Simulation summary

PBEsol gives Ge substituting for Sn (site 2 of 5) in NaSn2 in C2/m (1 in 16) a unit-cell edge length a of 13.30 Å, a unit-cell parameter b of 6.821 Å, a lattice constant c of 15.40 Å, a mean dopant–neighbour distance over the 4 closest atoms of 2.762 Å and a relative change in volume per atom of -1.713 %.